## tetragonal WPd12Sn3 (space group P4/mmm), neutral Pd vacancy (VPd) (site 3 of 5), 32-atom cell
HSE results
density of states within about 0.4 eV of the Fermi energy: 0.406 states/eV per atom

## monoclinic TaSn2SSe5 (space group Cm), neutral Se vacancy (VSe) (site 3 of 5), 27-atom cell
N12 results
density of states within about 0.4 eV of the Fermi energy: 0.321 states/eV per atom

## Zr2Co3Si4 (space group P21/c), Nb substituting for Zr, 1 in 8
HSE results
density of states within about 0.4 eV of the Fermi energy: 0.334 states/eV per atom

## tetragonal Hf5Te4 (space group I4/m), Mn incorporated on the Hf sublattice (MnHf) (13-fold site), 1 in 15
r2SCAN+rVV10 results
density of states within about 0.4 eV of the Fermi energy: 0.573 states/eV per atom
spin polarisation near the Fermi level: 3.19 %
net μ_spin per cell: 3.008 μ_B
largest atomic spin magnetic moment: 4.077 μ_B

## monoclinic SrCaPdGa (space group C2)
r2SCAN+SOC results
density of states within about 0.4 eV of the Fermi energy: 0.587 states/eV per atom

## tetragonal ZrNi2Si2 (space group I4/mmm)
vdW-DF2 results
density of states within about 0.4 eV of the Fermi energy: 0.596 states/eV per atom

## rhombohedral SrNiCuGa (space group R3m), Zn incorporated on the Cu sublattice (ZnCu), 1 in 8
r²SCAN results
density of states within about 0.4 eV of the Fermi energy: 0.524 states/eV per atom

## tetragonal La2NiAl4Ge2 (space group I4/mmm), Ca incorporated on the La sublattice (CaLa), 1 in 8
GGA-PBEsol results
remark: doubtful: it relaxed to a cell whose proportions differ from the given one's by over 8%
density of states within about 0.4 eV of the Fermi energy: 0.434 states/eV per atom

## hexagonal indium (space group P6_3/m)
BLYP results
density of states within about 0.4 eV of the Fermi energy: 0.480 states/eV per atom

## orthorhombic TiAl2 (space group Cmmm), Ru incorporated on the Al sublattice (RuAl) (site 1 of 3), 1 in 24
GGA-PBEsol results
density of states within about 0.4 eV of the Fermi energy: 0.557 states/eV per atom

## tetragonal AgSn4Sb5 (space group I4/mmm), neutral antisite Ag on the Sn sublattice (AgSn) (site 1 of 2), 50-atom cell
r²SCAN results
density of states within about 0.4 eV of the Fermi energy: 0.461 states/eV per atom

## Ge6Si3C (space group Cm), Bi substituting for Ge (site 3 of 6), 1 in 18
GGA-PBEsol results
remark: doubtful: it relaxed to a cell whose proportions differ from the given one's by over 8%
density of states within about 0.4 eV of the Fermi energy: 0.189 states/eV per atom

## tetragonal SrMgTiPt2 (space group I-4m2), Cd incorporated on the Mg sublattice (CdMg), 1 in 5
GGA-PBEsol results
density of states within about 0.4 eV of the Fermi energy: 0.901 states/eV per atom

## triclinic Sn4Ge3 (space group P1), neutral Ge vacancy (VGe) (site 5 of 6), 28-atom cell
DFT-LDA results
density of states within about 0.4 eV of the Fermi energy: 0.286 states/eV per atom

## orthorhombic ZrTiTa2Si8 (space group Amm2)
r²SCAN results
density of states within about 0.4 eV of the Fermi energy: 0.388 states/eV per atom

## orthorhombic La2ScPt4Al3 (space group C222), Sn incorporated on the Al sublattice (SnAl) (4-fold site), 1 in 9
HSE results
density of states within about 0.4 eV of the Fermi energy: 0.534 states/eV per atom